Calculations on a C atom (in C8H17CoN2; bonded to 3 H and C; C-C 1.52 Å; one of 4 alike) of the adsorbed product of the step O-H* + Co(iPr-amd)2 → O-Co(iPr-amd)* + HiPr-amd (iPr-amd = N,N'-diisopropylacetamidinato) on (101)-oriented α-cristobalite SiO₂ with a single-silanol surface concentration of 4.9 × 10¹⁴ cm⁻² (surface coverage 0.61 nm⁻²) with PBEsol ΔSCF on r2SCAN+rVV10 geometries (remark: its lab check passed, but had no case like this; the product may have lower forms) yield a core-level C 1s binding energy (from the vacuum level of the adsorbate-free surface, calibrated to one measured line) of 290.10 eV.

With RPBE ΔSCF on r2SCAN+rVV10 geometries, we obtain for a C atom (in C5H5; bonded to H and 2 C, and to Al of the surface) of the adsorbed product of the step RuCp2 → Ru(C5H5)* + C5H5* on bare Al(111) (coverage 0.91 per nm²) (remark: its lab check passed, but had no case like this; the product may have lower forms) a core-level C 1s binding energy (from the Fermi level, calibrated to one measured line) of 284.23 eV.

Calculations on a C atom (bonded to 3 H and C) of intact adsorbed EtNH2 on unpassivated silicon (100) in the p(2×2) tilted-dimer structure (surface coverage 0.85 nm⁻²) with r2SCAN ΔSCF on r2SCAN+rVV10 geometries yield a core-level C 1s binding energy (from the vacuum level of the adsorbate-free surface, calibrated to one measured line) of 290.87 eV.

Calculations on a C atom (in C11H10Co2O5; bonded to H, C and 2 Co) of the adsorbed product of the step CCTBA → CO* + C11H10Co2O5* (CCTBA dissociates at its Co-C bond) on pristine α-Al₂O₃(0001) (surface coverage 0.73 nm⁻²) with r2SCAN ΔSCF on r2SCAN+rVV10 geometries (remark: its lab check passed, but had no case like this; the product may have lower forms) yield a core-level C 1s binding energy (from the vacuum level of the adsorbate-free surface, calibrated to one measured line) of 289.04 eV.

Calculations on a C atom (bonded to 3 H and C; one of 4 alike) of intact adsorbed Hf(NEtMe)4 on clean NiSi(010) surface (indexed in Pnma with b as the shortest axis) (surface coverage 0.44 nm⁻²) with r2SCAN ΔSCF on r2SCAN+rVV10 geometries (remark: its lab check passed, but had no case like this; the thin slab distorts; the surface is metastable, as it has a lower form; a charge-transfer final state, so the main line may lie higher) yield a core-level C 1s binding energy (from the Fermi level, calibrated to one measured line) of 286.06 eV.

Calculations on a C atom (bonded to O and Mo; one of 4 alike) of intact adsorbed Mo(CO)6 on Cu(100) (clean surface) (surface coverage 0.99 nm⁻²) with PBEsol ΔSCF on r2SCAN+rVV10 geometries (remark: its lab check passed, but had no case like this; at best metastable, as a reacted form is lower) yield a core-level C 1s binding energy (from the Fermi level, calibrated to one measured line) of 286.20 eV.

Calculations on a C atom (bonded to O and Co; C-O 1.18 Å, C-Co 1.67 Å) of intact adsorbed CoCp(CO)2 on monoclinic HfO₂ (-111) surface after fluorination (18.3 × 10¹⁴ F atoms/cm²) (surface coverage 0.76 nm⁻²) with PBEsol ΔSCF on r2SCAN+rVV10 geometries (remark: its lab check passed, but had no case like this; the surface is metastable, as it has a lower form; a bond of the surface opens; less sure, as electrons probably drifted into a level that the hole pulls down) yield a core-level C 1s binding energy (from the vacuum level of the adsorbate-free surface, calibrated to one measured line) of 293.12 eV.

With RPBE ΔSCF on r2SCAN+rVV10 geometries, we obtain for a C atom (bonded to 3 H and Si) of intact adsorbed SiMeCl3 on clean TiN(100) slab (surface coverage 0.86 nm⁻²) (remark: its lab check passed, but had no case like this; at best metastable, as a reacted form is lower) a core-level C 1s binding energy (from the Fermi level, calibrated to one measured line) of 285.03 eV.

Calculations on a C atom (bonded to 3 H and C) of intact adsorbed EtCOOH on unpassivated germanium (100) in the p(2×2) tilted-dimer structure (surface coverage 0.78 nm⁻²) with r2SCAN ΔSCF on r2SCAN+rVV10 geometries yield a core-level C 1s binding energy (from the vacuum level of the adsorbate-free surface, calibrated to one measured line) of 290.19 eV.

With r2SCAN ΔSCF on r2SCAN+rVV10 geometries, we obtain for a C atom (in C3H7O; bonded to H, O and 2 C) of reacted iPrOH (split into C3H7O (on Si) and H (on N)) on clean β-Si₃N₄(0001) surface (surface coverage 0.67 nm⁻²) (remark: its lab check passed, but had no case like this; the surface is metastable, as it has a lower form; other products may be lower) a core-level C 1s binding energy (from the vacuum level of the adsorbate-free surface, calibrated to one measured line) of 291.55 eV.

With PBEsol ΔSCF on r2SCAN+rVV10 geometries, we obtain for a C atom (in C2H6AlO; bonded to 2 H, C and Al) of the adsorbed product of the step O-AlEt2* + H2O → O-AlEt(OH)* + C2H6 (earlier: AlEt3 monomer binds at O-H and loses Et as C2H6) on amorphous InGaZnO4 with 6.9 OH per nm² (coverage 0.86 per nm²) (remark: its lab check passed, but had no case like this; one small patch, and a learned potential made the glass; the surface is metastable, as it has a lower form; the product may have lower forms) a core-level C 1s binding energy (from the vacuum level of the adsorbate-free surface, calibrated to one measured line) of 287.96 eV.

Calculations on a C atom (bonded to 2 N, and to Zr of the surface) of intact adsorbed 1,3-dimethylimidazol-2-ylidene on hydroxylated (-111) surface of monoclinic ZrO₂ with 4.5 bridging OH groups per nm² (surface coverage 0.75 nm⁻²) with HSE06 ΔSCF on r2SCAN+rVV10 geometries (remark: its lab check passed, but had no case like this; a bond of the surface opens) yield a core-level C 1s binding energy (from the vacuum level of the adsorbate-free surface, calibrated to one measured line) of 290.58 eV.

With HSE06 ΔSCF on r2SCAN+rVV10 geometries, we obtain for a C atom (bonded to 3 H and N; one of 8 alike) of intact adsorbed Zr(NMe2)4 on (0001) face of SiC (4H polytype) bearing one OH per uppermost Si atom (surface coverage 1.02 nm⁻²) (remark: its lab check passed, but had no case like this; an idealized termination; at best metastable, as a reacted form is lower) a core-level C 1s binding energy (from the vacuum level of the adsorbate-free surface, calibrated to one measured line) of 290.31 eV and a core-level C 1s binding-energy shift (relative to the substrate's own line) of 2.46 eV.

Calculations on a C atom (in C5H5Co; bonded to H, 2 C and Co; one of 5 alike) of the adsorbed product of the step Co(C5H5)(CO)* → Co(C5H5)* + CO* (earlier: CoCp(CO)2 dissociates at its bond to CO) on Co(0001) (clean surface) (surface coverage 1.19 nm⁻²) with PBEsol ΔSCF on r2SCAN+rVV10 geometries (remark: its lab check passed, but had no case like this; the product may have lower forms) yield a core-level C 1s binding energy (from the Fermi level, calibrated to one measured line) of 283.97 eV.

With RPBE ΔSCF on r2SCAN+rVV10 geometries, we obtain for a C atom (in CO; bonded to O, and to 3 Pd of the surface) of reacted Mo(CO)6 (split into C5MoO5 (on Pd) and CO (on Pd)) on bare Pd(111) (coverage 0.95 per nm²) (remark: its lab check passed, but had no case like this; other products may be lower) a core-level C 1s binding energy (from the Fermi level, calibrated to one measured line) of 285.55 eV.

Calculations on a C atom (in C6H18N3Ta; bonded to 3 H and N; one of 6 alike) of the adsorbed product of the step O-H* + O-Ta(NMe2)4* → (O)2Ta(NMe2)3* + HNMe2 (earlier: Ta(NMe2)5 binds at O-H and loses NMe2 as HNMe2) on hydroxylated hexagonal La2O3(0001), with 10.0 OH per nm² (coverage 0.83 per nm²) with HSE06 ΔSCF on r2SCAN+rVV10 geometries (remark: its lab check passed, but had no case like this; one of several forms of this termination; the surface is metastable, as it has a lower form; the product may have lower forms; a little less sure, as it converged slowly) yield a core-level C 1s binding energy (from the vacuum level of the adsorbate-free surface, calibrated to one measured line) of 289.10 eV.

Calculations on a C atom (bonded to 3 H and N; one of 2 alike) of intact adsorbed SiMe3(NMe2) on bare zinc-blende ZnS(110) (coverage 0.82 per nm²) with HSE06 ΔSCF on r2SCAN+rVV10 geometries (remark: its lab check passed, but had no case like this) yield a core-level C 1s binding energy (from the vacuum level of the adsorbate-free surface, calibrated to one measured line) of 290.96 eV.

With PBEsol ΔSCF on r2SCAN+rVV10 geometries, we obtain for a C atom (bonded to 2 H and C, and to 2 Ru of the surface) of intact adsorbed C2H2 on ruthenium (0001) bearing a complete H adlayer in the fcc positions (surface coverage 0.99 nm⁻²) (remark: at best metastable, as a reacted form is lower; a bond of the surface opens) a core-level C 1s binding energy (from the Fermi level, calibrated to one measured line) of 284.06 eV.

With PBEsol ΔSCF on r2SCAN+rVV10 geometries, we obtain for a C atom (in C8H25N4Ti; bonded to 3 H and N; one of 8 alike) of reacted Ti(NMe2)4 (turned into C8H25N4Ti (with H from the slab, on O)) on (001)-oriented anatase TiO₂ after surface hydroxylation (4.7 × 10¹⁴ terminal OH groups/cm²) (surface coverage 0.78 nm⁻²) (remark: its lab check passed, but had no case like this; the real surface's full reconstruction is left out; other products may be lower) a core-level C 1s binding energy (from the vacuum level of the adsorbate-free surface, calibrated to one measured line) of 291.18 eV.

With PBEsol ΔSCF on r2SCAN+rVV10 geometries, we obtain for a C atom (in C4H10Al; bonded to 2 H, C and Al; C-C 1.54 Å, C-Al 1.97 Å) of reacted AlEt3 (split into C4H10Al (on O) and C2H5 (on Zn)) on hydroxylated wurtzite ZnO(0001), with 5.6 bridging OH per nm² (coverage 0.92 per nm²) (remark: its lab check passed, but had no case like this; the slab has an unscreened polarization field; the slab's own field lowers the top's lines by roughly 0.2 eV against the substrate's; other products may be lower) a core-level C 1s binding energy (from the vacuum level of the adsorbate-free surface, calibrated to one measured line) of 286.88 eV.

With PBEsol ΔSCF on r2SCAN+rVV10 geometries, we obtain for a C atom (in C8H24N4Ta; bonded to 3 H and N; one of 8 alike) of the adsorbed product of the step O-H* + Ta(NMe2)5 → O-Ta(NMe2)4* + HNMe2 on (010) β-Ga₂O₃ hydroxylated to 5.8 bridging and 5.8 terminal OH/nm² (surface coverage 0.73 nm⁻²) (remark: its lab check passed, but had no case like this; the product may have lower forms) a core-level C 1s binding energy (from the vacuum level of the adsorbate-free surface, calibrated to one measured line) of 290.13 eV.

With PBEsol ΔSCF on r2SCAN+rVV10 geometries, we obtain for a C atom (in C4H10AlO; bonded to H, O and 2 C) of the adsorbed product of the step AlMe2(OiPr) → AlMe(OiPr)* + Me* on Pt(111) (clean surface) (surface coverage 0.94 nm⁻²) (remark: its lab check passed, but had no case like this; the program warned about the relaxation's electronic state; the product may have lower forms) a core-level C 1s binding energy (from the Fermi level, calibrated to one measured line) of 285.43 eV.

Calculations on a C atom (bonded to H and 2 C; C-C 1.38 to 1.43 Å) of intact adsorbed Pt(MeCp)Me3 on clean GaAs(110) slab (surface coverage 0.74 nm⁻²) with PBEsol ΔSCF on r2SCAN+rVV10 geometries (remark: its lab check passed, but had no case like this; partly dissociated, with a bond stretched by over 18%) yield a core-level C 1s binding energy (from the vacuum level of the adsorbate-free surface, calibrated to one measured line) of 289.06 eV.

With r2SCAN ΔSCF on r2SCAN+rVV10 geometries, we obtain for a C atom (bonded to H, C and N, and to Ta of the surface; one of 2 alike) of intact adsorbed pyrrole on adsorbate-free cubic-phase TaN(100) with structural distortion (surface coverage 0.65 nm⁻²) (remark: its lab check passed, but had no case like this; the thin slab distorts; the surface is metastable, as it has a lower form; the slab is probably too thin, so it may be 0.4 eV off) a core-level C 1s binding energy (from the Fermi level, calibrated to one measured line) of 284.99 eV.